Q: What does r²SCAN give for the (210) facet of Ba₂CaSeO₆ (space group Fm3̄m, cubic)?
A: The surface energy is 1.1 J m-2.